formula; symmetry; case; theory; direction-averaged hole mass from HSE06 [m₀]
Si16BC14N; Pmm2, no. 25; carriers: holes; HSE06 with spin-orbit coupling where it matters, averaged at 300 K, over all directions; 0.64
Mg2CdAs2; P-3m1; -; HSE06 with spin-orbit coupling where it matters, averaged at 300 K; 0.40
TiSn2O4; P42/mbc, no. 135; carriers: holes; HSE06 with spin-orbit coupling where it matters, averaged at 300 K, over all directions; 1.34
InGeS3; P-31m, no. 162; -; HSE06 with spin-orbit coupling where it matters, averaged at 300 K, over all directions; 1.19